Computed values

| crystal | system | functional | minimum H-Cu distance between adsorbate H and surface Cu [angstrom] |
|---|---|---|---|
| hydrogen adatom on a clean copper (100) surface | 0.99 adsorbates per nm² | rev-vdW-DF2 | 1.89 |